Computed values

rVV10 predicts that NbTe2Br2 (P-1, #2) (+4.5% (001) biaxial strain, out-of-plane dimension fixed) has an energy difference ΔE with respect to the unstrained lattice of 32.56 meV per atom and a half-trace of the in-plane stress tensor (compression negative) of 3.446 GPa.